First-principles data

V7Te (Pm-3) by r²SCAN => area-averaged γ of the equilibrium crystal shape (ECS) 2.08 J m⁻², particle flatness (Wulff model) 1, elongation of the Wulff polyhedron 1, sphericity (Wulff construction) 0.97, E_form (5 nm NP) 0.126 eV atom⁻¹